## Y3BeCrS7 (space group P63)
r2SCAN results
formation energy: -1.88 eV/atom